Simulation summary

Zn on Ga's site in InGaZnO4 (space group P2/m) (Ga and Zn ordered in rows, charge 0, spin 1/2, about Cs symmetry, nucleus: Zn with 5 O at 1.96 to 2.17 Å, 2.07 Å from the atom with the most spin, mean of 2 alike) was studied in PBEsol on HSE06 geometries (remark: the isotropic part lacks core polarization), where its ⁶⁷Zn Fermi contact parameter a equals -12.1 MHz and its ⁶⁷Zn anisotropic hyperfine constant b (A∥ = a + 2b) equals -1.08 MHz. Within PBEsol on HSE06 geometries, Sb on Zn's site in wurtzite ZnO (space group P63mc) (charge +2, spin 1/2, about C3v symmetry, nucleus: Zn with 4 O at 1.96 to 2.05 Å, 5.16 Å from the atom with the most spin) (remark: this charge is never the stable one; the isotropic part lacks core polarization) is found to have a ⁶⁷Zn Fermi contact parameter a of 2.58 MHz and a ⁶⁷Zn anisotropic hyperfine constant b (A∥ = a + 2b) of 0.35 MHz. Within r2SCAN on HSE06 geometries, the Zn_{Si}–Feᵢ pair in Si (silicon) (charge -1, spin 3/2, about C3v symmetry, nucleus: Zn with 4 Si at 2.29 to 2.42 Å and 1 Fe at 2.46 Å, part of the defect, 2.46 Å from the atom with the most spin) (remark: the isotropic part lacks core polarization) is found to have a ⁶⁷Zn Fermi contact parameter a of -1.26 MHz and a ⁶⁷Zn anisotropic hyperfine constant b (A∥ = a + 2b) of -0.65 MHz. The Zn_{Ga} defect in GaN (gallium nitride) (charge 0, spin 1/2, about Cs symmetry, nucleus: Zn with 4 N at 1.98 to 2.15 Å, part of the defect, 2.15 Å from the atom with the most spin) was studied in HSE06 (remark: the isotropic part lacks core polarization), where its ⁶⁷Zn Fermi contact parameter a equals -52.0 MHz and its ⁶⁷Zn anisotropic hyperfine constant b (A∥ = a + 2b) equals 7.59 MHz.